{"compound": "InGa3", "space_group": "Cmcm", "method": "r2SCAN", "DOS at the Fermi level [per eV per atom]": 0.34}
{"compound": "ScCu6Ga6", "space_group": "Immm", "method": "r2SCAN", "DOS at the Fermi level [per eV per atom]": 0.23}
{"compound": "AgSn2Se4", "space_group": "Fd-3m", "method": "r2SCAN+rVV10", "DOS at the Fermi level [per eV per atom]": 0.44}
{"compound": "La2YZnO", "space_group": "P4/mmm", "method": "r2SCAN", "DOS at the Fermi level [per eV per atom]": 0.71}